Simulation summary

At the DFT-r2SCAN level, Sr7GeTa32O88 (P312) shows a formation energy of -3.2 eV per atom.